Calculated properties

When RbCdSb (P63/mmc) is calculated with r2SCAN+rVV10, the distance between the nearest cadmium and antimony atoms is 2.79 Å and the distance between the nearest rubidium and cadmium atoms is 3.88 Å.